Simulation summary

compound  symmetry  method  remark  energy relative to the composition-weighted average of Be<sub>2</sub>Ge<sub>2</sub>P<sub>3</sub>Sb and Mg<sub>2</sub>Ge<sub>2</sub>P<sub>3</sub>Sb in their C2 forms [meV atom⁻¹]
MgBeGe<sub>2</sub>P<sub>3</sub>Sb  P1  LDA  doubtful: it includes the strain energy of another functional's geometry  38.94